First-principles data

| compound | case | method | remark | log10 of the uptake rate ratio of Mo(110) to Si3N4 at 250 °C | log10 of the uptake rate ratio of Mo(110) to Si3N4 at 400 °C | log10 of the uptake rate ratio of Mo(110) to Si3N4 at 550 °C |
|---|---|---|---|---|---|---|
| bare Mo(110) vs. amorphous Si3N4, NH2 and NH densities 4.3 and 4.3 nm⁻² | initial uptake of MoCl5 after the inhibitor butyl(dimethylamino)dimethylsilane (100 Pa; a layer with a one-molecule gap in each cell wherever it stays), precursor at 10 Pa | transition-state theory on r2SCAN+rVV10 (no better than guessing on published processes) | this method missed its lab check on sticking probabilities; first steps on ideal surfaces, not a film's selectivity; one patch of a glass that a learned potential made; the slab has a lower form; this approach missed its lab check on selectivity; uptake on Mo(110) is rough; uptake on Si3N4 may be too high | 0.0 | 0.1 | 0.5 |